initially bare anatase TiO2(101), after adsorbing 7.8 HF per nm², 1.16 nm² cell
functional: r2SCAN+rVV10
remark: a rebuilt layer, which a real surface needn't reach
number of broken back bonds per cell: 6

dissociation of adsorbed NHN into adsorbed N2 and H on the N/Ti-terminated TiN(100) surface
functional: harmonic transition-state theory on optB88-vdW//rev-vdW-DF2
remark: the same calculation in rev-vdW-DF2 missed its lab check on barriers; the saddle is mainly another motion than the bond's breaking
log10 of the rate constant of the forward reaction in s⁻¹ at 200 °C: 7.8
log10 of the rate constant of the forward reaction in s⁻¹ at 300 °C: 8.8
log10 of the rate constant of the forward reaction in s⁻¹ at 400 °C: 9.5
common logarithm of the rate constant of the back reaction in s⁻¹ per site, at 300 °C and unit coverages: 1.7

trigonal lithium metaniobate, niobium-site tungsten
functional: DD-RSH-CAM
remark: a charge may not be stable
zero-phonon line energy E_ZPL for capture of a hole by the defect with charge 0: 4.91 eV
lattice reorganization energy λ (h⁺ capture, initial q = 0): 1.22 eV
mean phonon energy Eph for capture of a hole by the 0 charge state: 89 meV
Huang–Rhys factor (lower bound) for hole capture in the 0 charge state: 13.6
classical hole capture barrier from the configuration coordinate diagram (initial charge 0): 2.80 eV
emission peak energy for radiative hole capture in charge state 0: 3.69 eV

amorphous Ga-Zn-O with Ga:Zn = 1:5, Zn atom (bonded to 3 O and 1 H; to 4 O without the defect; 1.79 Å from the defect) at an O vacancy holding one H (charge +1; as H on metal; the missing O was bonded to 1 Ga and 2 Zn; nearest metals Ga at 1.9 Å, Zn at 2.0 Å, Zn at 2.6 Å, Zn at 2.8 Å and Zn at 2.9 Å)
functional: LAK on r2SCAN geometries
remark: such values missed their lab check; a learned potential made the glass; includes a lasting rearrangement of the glass
⁶⁷Zn quadrupolar coupling constant C_Q: 22.4 MHz